DFT results

Task: estimate the HISS result for substitutional arsenic on the antimony site (5-fold site) in a sheet of InSb2S4F (substitution level 1/8) (remark: doubtful).
Answer: electron affinity 3.81 eV

Q: What does DFT-r2SCAN give for a (11-20)-oriented film of Y2PtAs2 (thickness: approx. 8 Å, indexing: ordered cell, substitution: Pd for outermost Pt)?
A: The electron affinity is 3.56 eV.

Q: What does PBEsol+D3 give for a 2D sheet of CaMgSbI [R-3m] (2L)?
A: The electron affinity is 3.50 eV.

Task: estimate the DFT-HSE06 result for a Li4CuNCl2(010) slab [Immm] (14.7-Å-thick slab).
Answer: electron affinity 1.38 eV

Q: What does DFT-r2SCAN give for the (100) surface of GaMoO4F [P4/nmm] (13.6 Å film)?
A: The electron affinity is 4.92 eV.

Task: estimate the DFT-HSE06 result for a SrAu2SnSe4(010) slab [I222] (19.7-Å-thick slab).
Answer: electron affinity 4.00 eV

Q: What does rVV10 give for a 2D sheet of PtSnMoS6 [P312] (3L)?
A: The electron affinity is 5.75 eV.

Q: What does r2SCAN+D3(BJ)-ATM give for a 2D sheet of HfPt2S6 [R-3] (3L)?
A: The electron affinity is 4.78 eV.